Computed values

Compound	Case	Functional	Remark	Lower bound on log10(r_uptake on Mo(110) / r_uptake on Si3N4) at 250 °C	Lower bound on log10(r_uptake on Mo(110) / r_uptake on Si3N4) at 400 °C	Lower bound on log10(r_uptake on Mo(110) / r_uptake on Si3N4) at 550 °C	Upper limit of log10 of the uptake rate on Mo(110) over that on Si3N4 at 250 °C	Upper limit of log10 of the uptake rate on Mo(110) over that on Si3N4 at 400 °C	Upper limit of log10 of the uptake rate on Mo(110) over that on Si3N4 at 550 °C
bare Mo(110) versus amorphous Si3N4 with 4.3 NH2 and 4.3 NH per nm²	initial uptake of MoCl5 after the inhibitor benzotriazole (100 Pa; a full layer wherever it stays), p_precursor = 10 Pa	transition-state theory on rev-vdW-DF2//r²SCAN+rVV10 (no better than guessing on published processes)	this method missed its lab check on sticking probabilities; first steps on ideal surfaces, not a film's selectivity; one patch of a glass that a learned potential made; the limits are for a further step that takes 1 s or no time; the slab has a lower form; this approach missed its lab check on selectivity; uptake on Mo(110) may be too high; uptake on Si3N4 is rough	13.4	11.7	10.7	25.6	21.2	18.4